{"compound": "Co₂Fe₁₅Nd₂", "space_group": "R3̄m", "system": "j: 1.1, double counting: fixed, bands: r2scan, kelvin: 600", "method": "r²SCAN+DMFT at 600 K with J = 1.1 eV and a fixed double counting", "resistivity's change with a tenth of the assumed scattering rate [%]": 2, "paramagnet's power factor at 600 K by DMFT [μW/(cm K²)]": 0.2, "paramagnet's electronic thermal conductivity at 600 K by DMFT [W/(m K)]": 11.6}
{"compound": "AgRuO4", "space_group": "I41/a", "method": "r²SCAN+DMFT at 600 K", "resistivity's change with a tenth of the assumed scattering rate [%]": 78}